Computed values

[r²SCAN+rVV10] borophosphosilicate glass with three B and two P to 14 Si (modelled as Si28B6P4O75), reaction B-O + H2O → B-OH + H-O of one molecule with one B-O bond, at one 1.38 Å bond picked as typical, with the attacked B bonded to 3 O, and the leaving O to 1 B and 1 P at an angle of 142° to the bond, in the product (remark: the glass is a bond-switching model): B–O distance for the scissile bond (attacked to departing atom) = 2.84 angstrom, interatomic distance from the attacked B center to the O of the reacting molecule = 1.37 angstrom, internuclear distance r from the transferred H to the O of the attacking molecule = 3.94 angstrom, interatomic distance between the departing O and the migrating H = 0.98 angstrom